DFT results

We ran r2SCAN + Boltzmann transport with a constant relaxation time on Sc3OsC4 (Immm) (r2SCAN structure, axes a < b < c) (remark: this method missed its lab check on Hall coefficients for a constant mean free path; the mean Hall coefficient's sign depends on the scattering that is assumed; so anisotropic that a polycrystal's value can lie far from the mean) and found that its ordinary weak-field Hall coefficient at 295 K (negative if electron-like) (field along a) is -1.41 ×10⁻¹⁰ m³/C, its ordinary weak-field Hall coefficient at 295 K (negative if electron-like) (field along b) is 3.19 ×10⁻¹⁰ m³/C, its ordinary weak-field Hall coefficient at 295 K (negative if electron-like) (field along c) is -0.243 ×10⁻¹⁰ m³/C and its ordinary weak-field Hall coefficient at 295 K (negative if electron-like) (averaged over directions) is 0.511 ×10⁻¹⁰ m³/C.

When hexagonal Laves phase CaMg₂ (at the r2SCAN equilibrium geometry) is calculated with LAK + Boltzmann transport with a constant mean free path (remark: the same calculation in r2SCAN missed its lab check), the ordinary weak-field Hall coefficient at 295 K (negative if electron-like) (field along a) is 4.21 ×10⁻¹⁰ m³/C, the ordinary weak-field Hall coefficient at 295 K (negative if electron-like) (field along c) is 2.49 ×10⁻¹⁰ m³/C and the ordinary weak-field Hall coefficient at 295 K (negative if electron-like) (averaged over directions) is 3.64 ×10⁻¹⁰ m³/C.

We ran PBEsol + Boltzmann transport with a constant relaxation time on BaCd₂ intermetallic (Imma, No. 74) (r2SCAN-relaxed structure, a < b < c) (remark: the same calculation in r2SCAN missed its lab check on Hall coefficients for a constant mean free path; the mean Hall coefficient's sign depends on the scattering that is assumed) and found that its ordinary weak-field Hall coefficient at 295 K (negative if electron-like) (field along a) is -0.779 ×10⁻¹⁰ m³/C, its ordinary weak-field Hall coefficient at 295 K (negative if electron-like) (field along b) is 13.3 ×10⁻¹⁰ m³/C, its ordinary weak-field Hall coefficient at 295 K (negative if electron-like) (field along c) is 2.57 ×10⁻¹⁰ m³/C and its ordinary weak-field Hall coefficient at 295 K (negative if electron-like) (averaged over directions) is 5.04 ×10⁻¹⁰ m³/C.

We ran r2SCAN with spin–orbit coupling + Boltzmann transport with a constant mean free path on As1 C1 V3 (Cmcm, No. 63) (r²SCAN meta-GGA geometry, axes labelled b, c, a from longest to shortest) (remark: the same calculation in r2SCAN missed its lab check) and found that its ordinary weak-field Hall coefficient at 295 K (negative if electron-like) (field along a) is -1.30 ×10⁻¹⁰ m³/C, its ordinary weak-field Hall coefficient at 295 K (negative if electron-like) (field along b) is -0.702 ×10⁻¹⁰ m³/C, its ordinary weak-field Hall coefficient at 295 K (negative if electron-like) (field along c) is -2.28 ×10⁻¹⁰ m³/C and its ordinary weak-field Hall coefficient at 295 K (negative if electron-like) (averaged over directions) is -1.43 ×10⁻¹⁰ m³/C.

We ran LAK + Boltzmann transport with a constant mean free path on LiIrGa2 (Fm-3m) (r2SCAN structure) (remark: the same calculation in r2SCAN missed its lab check) and found that its ordinary weak-field Hall coefficient at 295 K (negative if electron-like) is 0.562 ×10⁻¹⁰ m³/C.

We ran r2SCAN with spin–orbit coupling + Boltzmann transport with a constant mean free path on inverse perovskite Sc₃InN (at the r2SCAN equilibrium geometry) (remark: the same calculation in r2SCAN missed its lab check) and found that its ordinary weak-field Hall coefficient at 295 K (negative if electron-like) is -3.95 ×10⁻¹⁰ m³/C.

When hexagonal CuS (at the r2SCAN equilibrium geometry) is calculated with r2SCAN + Boltzmann transport with a constant relaxation time (remark: this method missed its lab check on Hall coefficients for a constant mean free path; so anisotropic that a polycrystal's value can lie far from the mean), the ordinary weak-field Hall coefficient at 295 K (negative if electron-like) (field along a) is 3.67 ×10⁻¹⁰ m³/C, the ordinary weak-field Hall coefficient at 295 K (negative if electron-like) (field along c) is 6.60 ×10⁻¹⁰ m³/C and the ordinary weak-field Hall coefficient at 295 K (negative if electron-like) (averaged over directions) is 4.65 ×10⁻¹⁰ m³/C.

We ran PBEsol + Boltzmann transport with a constant relaxation time on Rh₃Ga₅ intermetallic (P1̄, No. 2) (r2SCAN-relaxed structure, a < b < c) (remark: the same calculation in r2SCAN missed its lab check on Hall coefficients for a constant mean free path; a component's sign depends on the scattering that is assumed) and found that its ordinary weak-field Hall coefficient at 295 K (negative if electron-like) (averaged over directions) is 22.4 ×10⁻¹⁰ m³/C.

When Ni3Sn (P63/mmc) (r2SCAN structure) is calculated with HSE06 + Boltzmann transport with a constant relaxation time (remark: the same calculation in r2SCAN missed its lab check on Hall coefficients for a constant mean free path; the mean Hall coefficient's sign depends on the scattering that is assumed; so anisotropic that a polycrystal's value can lie far from the mean), the ordinary weak-field Hall coefficient at 295 K (negative if electron-like) (field along a) is -0.410 ×10⁻¹⁰ m³/C, the ordinary weak-field Hall coefficient at 295 K (negative if electron-like) (field along c) is -1.42 ×10⁻¹⁰ m³/C and the ordinary weak-field Hall coefficient at 295 K (negative if electron-like) (averaged over directions) is -0.745 ×10⁻¹⁰ m³/C.

When hafnium copper silicide (HfCuSi) (Pnma, No. 62) (crystal structure from r2SCAN, cell edges b, a, c in order of increasing length) is calculated with LAK + Boltzmann transport with a constant relaxation time (remark: the same calculation in r2SCAN missed its lab check on Hall coefficients for a constant mean free path), the ordinary weak-field Hall coefficient at 295 K (negative if electron-like) (field along a) is 3.98 ×10⁻¹⁰ m³/C, the ordinary weak-field Hall coefficient at 295 K (negative if electron-like) (field along b) is 3.74 ×10⁻¹⁰ m³/C, the ordinary weak-field Hall coefficient at 295 K (negative if electron-like) (field along c) is 2.87 ×10⁻¹⁰ m³/C and the ordinary weak-field Hall coefficient at 295 K (negative if electron-like) (averaged over directions) is 3.53 ×10⁻¹⁰ m³/C.

When yttrium iridium boride (YIr₄B₄) (P4₂/n, No. 86) (at the r2SCAN equilibrium geometry) is calculated with r2SCAN with spin–orbit coupling + Boltzmann transport with a constant mean free path (remark: the same calculation in r2SCAN missed its lab check; so anisotropic that a polycrystal's value can lie far from the mean), the ordinary weak-field Hall coefficient at 295 K (negative if electron-like) (field along a) is 4.81 ×10⁻¹⁰ m³/C, the ordinary weak-field Hall coefficient at 295 K (negative if electron-like) (field along c) is 10.1 ×10⁻¹⁰ m³/C and the ordinary weak-field Hall coefficient at 295 K (negative if electron-like) (averaged over directions) is 6.58 ×10⁻¹⁰ m³/C.

When BaSn₅ intermetallic (P6/mmm, No. 191) (at the r2SCAN equilibrium geometry) is calculated with r2SCAN with spin–orbit coupling + Boltzmann transport with a constant mean free path (remark: the same calculation in r2SCAN missed its lab check; so anisotropic that a polycrystal's value can lie far from the mean), the ordinary weak-field Hall coefficient at 295 K (negative if electron-like) (field along a) is 3.17 ×10⁻¹⁰ m³/C, the ordinary weak-field Hall coefficient at 295 K (negative if electron-like) (field along c) is 0.101 ×10⁻¹⁰ m³/C and the ordinary weak-field Hall coefficient at 295 K (negative if electron-like) (averaged over directions) is 2.14 ×10⁻¹⁰ m³/C.

We ran HSE06 + Boltzmann transport with a constant relaxation time on CuBe (Pm-3m) (r2SCAN structure) (remark: the same calculation in r2SCAN missed its lab check on Hall coefficients for a constant mean free path) and found that its ordinary weak-field Hall coefficient at 295 K (negative if electron-like) is 0.295 ×10⁻¹⁰ m³/C.

When tantalum nickel phosphide (TaNiP) (Pnma, No. 62) (crystal structure from r2SCAN, cell edges b, a, c in order of increasing length) is calculated with LAK + Boltzmann transport with a constant relaxation time (remark: the same calculation in r2SCAN missed its lab check on Hall coefficients for a constant mean free path), the ordinary weak-field Hall coefficient at 295 K (negative if electron-like) (field along a) is 6.32 ×10⁻¹⁰ m³/C, the ordinary weak-field Hall coefficient at 295 K (negative if electron-like) (field along b) is 31.7 ×10⁻¹⁰ m³/C, the ordinary weak-field Hall coefficient at 295 K (negative if electron-like) (field along c) is -14.1 ×10⁻¹⁰ m³/C and the ordinary weak-field Hall coefficient at 295 K (negative if electron-like) (averaged over directions) is 7.97 ×10⁻¹⁰ m³/C.

When V3PN (Cmcm) (r2SCAN structure, axes a < c < b) is calculated with PBEsol + Boltzmann transport with a constant mean free path (remark: the same calculation in r2SCAN missed its lab check), the ordinary weak-field Hall coefficient at 295 K (negative if electron-like) (field along a) is -0.438 ×10⁻¹⁰ m³/C, the ordinary weak-field Hall coefficient at 295 K (negative if electron-like) (field along b) is -1.03 ×10⁻¹⁰ m³/C, the ordinary weak-field Hall coefficient at 295 K (negative if electron-like) (field along c) is -2.57 ×10⁻¹⁰ m³/C and the ordinary weak-field Hall coefficient at 295 K (negative if electron-like) (averaged over directions) is -1.34 ×10⁻¹⁰ m³/C.

When SrAg2 (Imma) (r2SCAN structure, axes a < b < c) is calculated with r2SCAN + Boltzmann transport with a constant mean free path (remark: this method missed its lab check), the ordinary weak-field Hall coefficient at 295 K (negative if electron-like) (field along a) is -4.89 ×10⁻¹⁰ m³/C, the ordinary weak-field Hall coefficient at 295 K (negative if electron-like) (field along b) is -3.25 ×10⁻¹⁰ m³/C, the ordinary weak-field Hall coefficient at 295 K (negative if electron-like) (field along c) is -2.40 ×10⁻¹⁰ m³/C and the ordinary weak-field Hall coefficient at 295 K (negative if electron-like) (averaged over directions) is -3.51 ×10⁻¹⁰ m³/C.